DFT results

We ran r2SCAN on Ti5CoZn4 (P4/mmm) and found that its interband ε2 at 0.5 eV is 37, its interband ε2 at 0.75 eV is 35, its interband ε2 at 1 eV is 32, its interband ε2 at 1.25 eV is 28, its interband ε2 at 1.5 eV is 28 and its interband ε2 at 2 eV is 19.

When Ca3AgIn3Si2 (P-62m) is calculated with r2SCAN, the plasma energy is 3.08 eV, the rms electron group velocity at EF is 6.95 ×10⁵ m/s, the λ × ρ0 is 37.2 ×10⁻¹⁶ Ω m², the smallest intraband plasma frequency is 3.02 eV, the max. plasma freq. is 3.20 eV and the electrical resistivity times electron mean free path (ρ·λ) for transport along the best axis is 31.7 ×10⁻¹⁶ Ω m².

When Cs2LiLaAt6 (Fm-3m) is calculated with r²SCAN+rVV10, the electron effective mass mn* (density of states) is 30 m0, the NC (300 K) is 4.2e+21 cm⁻³, the energy distance from the lowest conduction band to the next is 0.04 eV, the hole mass is 1.1 m0, the valence-band density-of-states effective mass is 4.3 m0 and the effective density of states in the valence band at 300 K is 2.2e+20 cm⁻³.

When ordered CuGa0.5Al0.5 (Pmmn) is calculated with r2SCAN, the average Bader charge of Cu is -0.52 e, the average Bader charge of Ga is -0.37 e and the average Bader charge of Al is 1.42 e.

We ran r2SCAN on CaFeIrC2 (Cm) and found that its product of resistivity and electron mean free path along the least favourable axis is 62.0 ×10⁻¹⁶ Ω m².

We ran r²SCAN+U shifted to the HSE06 gap on Cs2MnP2O7 (Pnma) and found that its index of refraction for a-polarized light (589 nm) is 1.59, its RI at 589 nm (along b) is 1.60 and its n (E ∥ c, λ = 589 nm) is 1.61.

We ran r²SCAN+rVV10 shifted to the HSE06 gap on Cs2TiSe4 (C2/m) and found that its RI at 589 nm (along b) is 2.22, its n (λ = 589 nm, E at 19° to c) is 2.33 and its 589 nm refractive index along an indicatrix axis inclined at 12° to a is 2.75.

We ran r2SCAN on Eu3VO5(OH)3 (P21/m) and found that its Eu 5d electron count per atom (filled states) is 1.0, its mean energy of the filled europium 5d states measured from the Fermi level is -4.44 eV, its Eu 4f electron count per atom (filled states) is 6.4, its mean energy of the filled europium 4f states measured from the Fermi level is -0.97 eV, its V 3d electron count per atom (filled states) is 2.9 and its mean energy of the filled vanadium 3d states measured from the Fermi level is -5.35 eV.